GeSiS4 (space group P21/c, monoclinic)
functional: r²SCAN+rVV10
bulk modulus: 15 GPa

Sr4V3O10 (space group I4/mmm)
functional: r2SCAN
bulk modulus: 169 GPa